r2SCAN+rVV10 run on α-cristobalite SiO2(101) surface with 4.9 single silanol groups per nm², band of the bend of OH bonded to Si (mixed with the Si-O stretch of OH bonded to Si; motion of the slab's own bonds; the 2nd highest in wavenumber of 3 such; one mode per cell) at the reacting site before the step Hf-O-H* + TiCl4 → Hf-O-TiCl3* + HCl (earlier: HfCl4 binds at O-H and loses Cl as HCl, then H2O replaces the grafted group's Cl with OH, releasing HCl (three times)), computational cell 1.6 nm² in area (remark: such values missed their lab check in r2SCAN+rVV10) finished: harmonic frequency = 987 cm⁻¹
rev-vdW-DF2 run on hydroxylated m-HfO2(-111) with 2.3 terminal and 2.3 bridging OH groups per nm², band of the Hf-O stretch of OH bonded to Al and Hf (one mode per cell) at the reacting site after the step O-H* + AlMe3 → O-AlMe2* + CH4, computational cell 1.3 nm² in area (remark: not checked against measurements; the product may have lower forms; less sure, as it couples to atoms that were held) finished: IR intensity per cell with the field normal to the surface = 12 km/mol